the molybdenum germanide Mo₃Ge₂ [P4/mbm] was studied in DFT-r2SCAN, where its theoretical band-gap energy equals 0.0 eV.